Computed values

| Crystal | Symmetry | Theory | Remark | Result |
|---|---|---|---|---|
| Ni5B16 | Pmma | DFT-r2SCAN | - | reflectivity at 450 nm 42 %; reflectivity at 550 nm 45 %; reflectivity at 633 nm 48 %; reflectivity at 650 nm 49 % |
| LaMgZn | Pmma | DFT-r2SCAN | - | bandwidth of hyperbolic dispersion 0.00 eV; mean imaginary dielectric constant ε₂ due to interband transitions at wavelengths of 800 to 2500 nm 45 |
| Ti7Al6 | R-3m | DFT-r2SCAN | - | n(Ti 3d) per atom summed over filled states 2.9; DOS-weighted average of E − EF over occupied Ti 3d states -1.27 eV; n(Al 3p) per atom summed over filled states 2.5; DOS-weighted average of E − EF over occupied Al 3p states -3.24 eV |
| IrPdSb | P21/m | DFT-r2SCAN | metallic, and in good metals electrons carry most of the heat | Pugh's ratio B/G 2.97; longitudinal sound velocity 4.06 km/s; vt 1.96 km/s; Debye sound velocity vD 2.20 km/s; Debye temperature 251 K; minimal lattice thermal conductivity (k_min) 0.65 W/(m·K) |
| Mg8Pt2Ag | C2/m | DFT-r2SCAN | - | Pt 5d PDOS at EF (states/eV/Pt atom) 0.11; Ag 4d PDOS at EF (states/eV/Ag atom) 0.022 |
| YRhPd4 | Cmmm | DFT-r2SCAN | - | n(Y 4d) per atom summed over filled states 1.7; DOS-weighted average of E − EF over occupied Y 4d states -2.58 eV; n(Pd 4d) per atom summed over filled states 9.3; DOS-weighted average of E − EF over occupied Pd 4d states -2.95 eV; n(Rh 4d) per atom summed over filled states 8.3; DOS-weighted average of E − EF over occupied Rh 4d states -2.16 eV |
| ZnMoTeO6 | P21212 | r2SCAN+rVV10 | - | formation energy -1.71 eV atom⁻¹ |
| MnNi2Pt6 | C2/m | DFT-r2SCAN | - | net magnetic moment μ 0.00 μ_B/atom |